DFT results

crystal & symmetry & system & theory & remark & result \\
\hline
B$_{2}$NP & P$\bar{6}$m2 & - & rev-vdW-DF2 & - & lowest zone-centre optic mode frequency (negative when imaginary) -222.6 cm⁻¹ \\
Hf2N2O & C2/c & - & r²SCAN & - & E$_{form}$ -2.5 eV per atom \\
ordered Mg$_{0.5}$Zn$_{0.5}$O & P4/mmm & -1.5% strain applied along the [110] axis & PBEsol & - & lattice parameter a 2.989 Å; lattice parameter c 4.258 Å; calculated density 5.312 g/cm3; mean NN distance 2.092 Å; smallest first-neighbour distance of zinc 2.092 Å; longest Zn–neighbour distance in the first coordination sphere 2.135 Å \\
ordered PbS$_{0.5}$Se$_{0.5}$ & P3m1 & - & PBEsol & - & lowest zone-centre optic mode frequency (negative when imaginary) 36.20 cm⁻¹ \\
Na2CaSnO4 & C2/m & +1.6% biaxial strain in the (010) plane & LDA & - & mean atomic volume 13 Å^3/atom \\
LaO$_{4}$Ta & P$\bar{4}$m2 & under 4 GPa & PBEsol & - & theoretical VBM–CBM gap 1.9 eV \\
Pt3NiGe2Si2 & Pm & - & PBEsol & - & E$_{form}$ -0.6 eV per atom \\
Ta2WCo9 & R3m & +0.75% uniaxial strain along [11-20] & PBEsol & - & electronic DOS in a window of about ±0.4 eV centered on the Fermi energy 0.978 states/eV per atom; strain energy 0.747 meV atom⁻¹; axial stress under uniaxial loading (tensile positive) 2.857 GPa \\
LaNaO$_{6}$Ti$_{2}$ & P4/mmm & - & PBE & doubtful & m$_{h}$* (harmonic average over directions) 1.276 m_0 \\
PtPd2NiSi4 & Pm & +3% biaxial strain in the (001) plane, other dimensions held & PBEsol & doubtful & strain energy 29.08 meV atom⁻¹ \\
chalcopyrite As$_{2}$BeSn & - & - & LDA (VWN) & - & theoretical direct band gap 0.786 eV \\
CdPbS$_{2}$ & I4/mcm & under 4.5 GPa & r²SCAN & - & lattice parameter a 7.107 Å; lattice parameter c 6.743 Å; calculated density 7.483 g/cm3; mean NN distance 2.690 Å; smallest first-neighbour distance of sulfur 2.559 Å; longest S–neighbour distance in the first coordination sphere 2.559 Å \\
ordered HgS$_{0.6}$Se$_{0.4}$ & R3m & - & Stillinger-Weber (force field) & - & mean atomic volume 26 Å^3/atom \\
ordered Sn$_{0.5}$Ge$_{0.25}$Si$_{0.25}$ & R3m & - & LDA & - & lattice parameter a 4.211 Å; lattice parameter c 21.14 Å; calculated density 5.189 g/cm3; mean NN distance 2.556 Å \\
HfTi2VO8 & P-4m2 & - & r²SCAN & - & mean atomic volume 12 Å^3/atom \\
IN$_{2}$O & R$\bar{3}$m & - & rev-vdW-DF2 & - & electronic DOS in a window of about ±0.2 eV centered on the Fermi energy 0.473 states/eV per atom \\
ordered CdSe$_{0.5}$Te$_{0.5}$ & P$\bar{4}$m2 & +3% isotropic strain within the (001) plane & PET-MAD-S 1.6 (machine-learned potential) & - & mean atomic volume 32 Å^3/atom \\
InNi$_{2}$Sb & Pmma & +2% strain applied along the [001] axis & PET-OMat-S (machine-learned potential) & - & strain energy 1.510 meV atom⁻¹; axial stress under uniaxial loading (tensile positive) 1.404 GPa \\
CaH$_{2}$ & P4$_{2}$/mnm & under 16 GPa & GW (G₀W₀@PBE) & - & theoretical direct band gap 3.487 eV \\
SeSnTe & - & nanosheet & PBEsol & - & mean NN distance 2.789 Å; thickness excluding van der Waals radii 3.662 Å; lattice parameter a 3.868 Å; cell parameter along the b axis 6.853 Å; average of the 8 shortest interatomic distances from the Sn site 3.082 Å \\
CoHfSi & F$\bar{4}$3m & - & PBEsol & - & mean atomic volume 16 Å^3/atom \\
InMn$_{2}$Ni$_{4}$Sb & R$\bar{3}$m & -0.5% isotropic strain within the (0001) plane & PBE & - & lattice parameter a 4.267 Å; lattice parameter c 21.08 Å; calculated density 8.710 g/cm3; mean NN distance 2.588 Å; smallest first-neighbour distance of manganese 2.576 Å; longest Mn–neighbour distance in the first coordination sphere 3.063 Å \\
AlIn$_{4}$N$_{2}$Sb$_{3}$ & R3m & - & r²SCAN & doubtful & electronic DOS in a window of about ±0.2 eV centered on the Fermi energy 0.161 states/eV per atom \\
Zr2Ni2GeSi3 & Pm & - & PBE & - & calculated density 6.069 g/cm3; mean NN distance 2.468 Å; lattice parameter a 6.076 Å; cell parameter along the b axis 3.005 Å; lattice parameter c 6.846 Å; cell angle beta (conventional cell) 90.65 ° \\